| formula | case | functional | remark | shortest bond from adsorbate Cl to surface Ir [angstrom] |
|---|---|---|---|---|
| Cl2 adsorbed on bare Ir(111) | coverage 0.98 per nm², reacted: split into 2 × Cl (on Ir), 1 Cl-Cl bond opened | r2SCAN+rVV10 | - | 2.46 |
| SiCl4/IrO2(110), clean surface | coverage 0.83 per nm², intact | rev-vdW-DF2 | the thin slab distorts; at best metastable, as a reacted form is lower in r2SCAN+rVV10 | 2.46 |